Calculated properties

At the rev-vdW-DF2//r²SCAN+rVV10 level, the etch step (*Si)CF3 + HF(g) → *SiF + CHF3(g) (HF breaking the last C-Si back bond; once the site has reacted with 2 F2; C in place of the reacting Si atom) on Si(100)-(2×1), with one F on each dimer atom (1.18 nm² cell) (remark: r2SCAN+rVV10 missed its lab check on barriers; may include the relief of strain in an etched pit) shows an E(TS) − E(adsorbed products) of 3.11 eV.

At the r²SCAN+rVV10 level, the etch step (*Ge)(*Si)SiCl2 + Cl(g) → (*Si)SiCl3 + *Ge• (Cl• breaking the Si-Ge back bond, from the Si side; once the site has reacted with 1 Cl2) on Si<sub>0.5</sub>Ge<sub>0.5</sub>(100)-(2×1) with one Cl per dimer atom (surface area of 1.22 nm² per cell) (remark: this method missed its lab check on barriers; includes the strain of a crowded layer; its electronic state is in doubt; one random arrangement of the alloy; semilocal DFT tends to lower or remove radicals' barriers; the saddle covers only a later part of the step; the saddle covers only part of the step) shows an activation energy of the reverse reaction of 0.85 eV.

According to rev-vdW-DF2//r²SCAN+rVV10, the reaction O-Zr(NMe2)3* → O-Zr(NMe2)(NMeCH2)* + HNMe2 (hydrogen transfer between ligands; following O-H* + Zr(NMe2)4 → O-Zr(NMe2)3* + HNMe2; the grafted Zr is bonded to one O and one OH of the surface) on low-cristobalite SiO<sub>2</sub>(101) with 4.9 single silanol groups per square nanometre (A = 1.63 nm² per surface cell) (remark: not checked against measurements; a lower path may exist; other bonds change too) has a reverse activation barrier measured from the adsorbed final state of 0.98 eV.